Calculated properties

Sc11Ru4Sn9 in Cmmm, no. 65; r²SCAN; magnetic polarization J: 0.035 T; degree of spin polarisation at the Fermi energy: 2 %
PtGa2Cl8 in C2/m, no. 12; r2SCAN+rVV10; electron m* (∥ b): 2.4 mₑ; electron effective mass along a direction 10° from [101]: 38 mₑ
Mg2FeRh3 in P4/mmm; r²SCAN; unscreened plasma frequency: 5.15 eV; root-mean-square Fermi velocity: 7.05 ×10⁵ m/s; ρ0λ product: 13.2 ×10⁻¹⁶ Ω m²; plasma frequency along the direction where it is lowest: 2.85 eV; largest principal plasma frequency: 5.97 eV; product of resistivity and electron mean free path along the most favourable axis: 9.87 ×10⁻¹⁶ Ω m²
FeSO4·2H2O in Pccn, no. 56; r2SCAN+U; pressure coefficient of the band gap dE_g/dP: -6.1 meV/GPa; calculated volume deformation potential of the band gap aV: 0.30 eV; calculated derivative of the smallest direct gap with respect to ln V: 0.30 eV; d ln M/d ln V: 0.00; incompressibility K: 48.9 GPa
C3H18ClLaNO13P3 in Cc, no. 9; r2SCAN+rVV10; energy above hull (E_hull): 104 meV per atom; atomization energy per atom: 4.37 eV per atom; mass per unit volume: 2.38 g/cc
Sc6Ru5Zn in Immm, no. 71; r²SCAN; elastic modulus c11: 218 GPa; elastic modulus c12: 87.5 GPa; elastic modulus c13: 108 GPa; elastic modulus c22: 230 GPa; elastic modulus c23: 92.3 GPa; elastic modulus c33: 219 GPa
zircon-type HoVO4; r²SCAN; electron effective mass in the ab plane: 1.4 mₑ; electron m* (∥ c): 1.0 mₑ
Ba2Pt4Bi3Sb in P-4m2, no. 115; r2SCAN+rVV10; ⟨q_Bader⟩(Ba): 1.31 e; ⟨q_Bader⟩(Pt): -0.97 e; ⟨q_Bader⟩(Bi): 0.35 e; ⟨q_Bader⟩(Sb): 0.23 e